Computed values

Within DFT (r2SCAN), Mg2Pd5Si3 (Cmc21) is found to have a states at the Fermi level per eV per atom of its element (Pd 4d) of 0.20 and a states at the Fermi level per eV per atom of its element (Si 3p) of 0.44.
Within r2SCAN+rVV10, trigonal ZnTe (P3̄m1, #164) is found to have an electrons per atom (filled shells, Zn 3d) of 10, a band centre from the valence band top (filled shells, Zn 3d) of -7.14 eV, an electrons per atom (filled shells, Te 5s) of 1.9, a band centre from the valence band top (filled shells, Te 5s) of -11.09 eV, an electrons per atom (filled shells, Te 5p) of 4.9 and a band centre from the valence band top (filled shells, Te 5p) of -2.46 eV.